r²SCAN gives WCoSi (Pnma, #62) a mean Co spin magnetic moment including the spin polarization it induces of 0.28 Bohr magnetons.
r²SCAN predicts that Ba2CuPtO6 (P-3m1) has a mean Cu spin magnetic moment including the spin polarization it induces of 1.17 Bohr magnetons.
r2SCAN+U gives Na3CoO3 (P-1, #2) a mean Co spin magnetic moment including the spin polarization it induces of 4 Bohr magnetons.
r²SCAN gives RbCu2OsCl8 (P-1) a mean Cu spin magnetic moment including the spin polarization it induces of 0.43 Bohr magnetons and a mean Os spin magnetic moment including the spin polarization it induces of 2.11 Bohr magnetons.